Computed values

| Crystal | System | Functional | Remark | Total energy with respect to the polar structure [meV per 4-atom cell] |
|---|---|---|---|---|
| monolayer of SnSe isostructural with SnS | at -1% biaxial strain, in a form with no polar shift, on the polar form's lattice | GGA-PBEsol | not checked against measurements; it has no polar well | 0.00 |
| monolayer of SnTe isostructural with SnS | in a form with the cell's two metals shifted opposite ways, on the polar form's lattice | r²SCAN | not checked against measurements | 39.19 |
| monolayer of GeSe isostructural with SnS | in a form with the polar displacement turned along the zigzag axis, on the polar form's lattice | r2SCAN+rVV10 | not checked against measurements; the gap closes away from the polar form, so it's sensitive to the k-mesh | 537.93 |
| monolayer of GeS isostructural with SnS | at +1% biaxial strain, in a form with the polar displacement turned along the zigzag axis, on the polar form's lattice | GGA-PBEsol | not checked against measurements | 108.60 |
| SnS monolayer (SnS structure type) | at -2% strain along the armchair axis with the other axis held, in a form with the cell's two metals shifted opposite ways, on the polar form's lattice | r²SCAN | not checked against measurements | 83.92 |